a-Al<sub>2</sub>O<sub>3</sub> (7.2 OH/nm²), reaction O-[C4H12NSi]* + MoOCl4 → O-MoOCl3* + [C4H12NSi]Cl at a full inhibitor layer of bis(dimethylamino)dimethylsilane (bound by SiMe2(NMe2)2 + H* → SiC4H12N* + C2H7N; 1.8 per nm²), less one molecule per cell,, 1.11 nm² cell, gas at 10 Pa
functional: transition-state theory on HSE06-D3(BJ)//r²SCAN+rVV10
remark: not checked against measurements; an unconfirmed saddle; one patch of a glass that a learned potential made; other bonds change too; the slab has a lower form; with estimated vibrations
log10 of the rate constant from the adsorbed state in s⁻¹ at 400 °C: 7.2

an isolated pair of neutral V and Bi atoms, lowest electronic state found, head-on collision, by centre-of-mass energy
functional: scalar-relativistic MP2
remark: not checked against measurements; lacks spin-orbit coupling, which matters here
apsis of the collision at 1 eV: 2.051 Å
apsis of the collision at 3 eV: 1.933 Å
apsis of the collision at 10 eV: 1.708 Å
apsis of the collision at 100 eV: 1.171 Å
apsis of the collision at 300 eV: 0.901 Å